First-principles data

Within PET-MAD-S 1.6 (machine-learned potential), W₃Al (Immm, orthorhombic) is found to have a formation energy per atom of 0.03 eV atom⁻¹.

face-centered cubic Al(001) (4.0 Å film) was studied in optB88-vdW, where its surface energy equals 0.99 J m-2. When Al (fcc, Fm-3m) is measured, the mean surface energy is 1.14 J/m².

Fe₆Sn₃SiGe₂ (P3m1, trigonal) was studied in DFT-PBE, where its net spin moment equals 0.67 μ_B/atom.

Within DFT-r2SCAN, the point defect Ge_{Si} in NiSi (Pmmn, orthorhombic) (1 in 16) is found to have an energy of substitution of 0.68 eV.

Within rev-vdW-DF2, the neutral point defect v_{S} (site 2 of 5) in Hf₃S₅Se (P3m1, trigonal) (36-atom cell) (remark: doubtful: the moment doesn't fit the electron count, so bands are partly filled on this k-mesh) is found to have a total spin magnetic moment of the cell of 1.207 μB and a largest local magnetic moment (spin contribution) of 0.149 μB.

Mg₂Mn₃O₈ (C2/m, monoclinic) was studied in TPSS, where its net spin moment equals 0.69 μ_B/atom.

Within vdW-DF-cx, Hf₅CN₄(110) (I4/m, tetragonal) (10.2 Å film) (remark: doubtful: it includes the strain energy of another functional's geometry) is found to have a surface energy of 2.63 J m-2.

The neutral point defect v_{Pb} in galena (PbS) (Fm-3m, cubic) (32-atom cell, Pb-rich) was studied in DFT-PBE (remark: doubtful: it includes the strain energy of another functional's geometry), where its formation energy E_f equals 2.25 eV.